r2SCAN with spin–orbit coupling gives Ca5Ga2Sb6 (space group No. 55) a valence spin splitting of 0.00 meV, a valence spin splitting coefficient α of 0.00 eV Å, a conduction spin splitting of 0.00 meV and a conduction spin splitting coefficient α of 0.00 eV Å. r2SCAN with spin–orbit coupling predicts that Rb2Cu2TiS4 (space group P42/mcm) has a valence spin splitting of 0.00 meV, a valence spin splitting coefficient α of 0.00 eV Å, a conduction spin splitting of 0.00 meV and a conduction spin splitting coefficient α of 0.00 eV Å. r2SCAN with spin–orbit coupling predicts that K2Zn2BiSb (space group No. 187) has a valence spin splitting of 0.00 meV and a conduction spin splitting of 0.00 meV. r2SCAN with spin–orbit coupling gives WN2 (space group No. 181) a valence spin splitting of 14 meV, a conduction spin splitting of 11 meV and a conduction spin splitting coefficient α of 0.43 eV Å. r2SCAN with spin–orbit coupling gives H10B2N2 (space group No. 7) a valence spin splitting of 0.00 meV and a conduction spin splitting of 0.00 meV. r2SCAN with spin–orbit coupling predicts that Ra3Sb2S8 (space group P-3m1) has a valence spin splitting of 0.00 meV, a valence spin splitting coefficient α of 0.00 eV Å, a conduction spin splitting of 0.00 meV and a conduction spin splitting coefficient α of 0.00 eV Å. r2SCAN with spin–orbit coupling predicts that Bi8Ti4O21 (space group No. 5) has a valence spin splitting of 9 meV, a conduction spin splitting of 12 meV and a conduction spin splitting coefficient α of 0.18 eV Å. r2SCAN with spin–orbit coupling gives Ba2SrO3 (space group No. 70) a valence spin splitting of 0.00 meV, a valence spin splitting coefficient α of 0.00 eV Å, a conduction spin splitting of 0.00 meV and a conduction spin splitting coefficient α of 0.00 eV Å.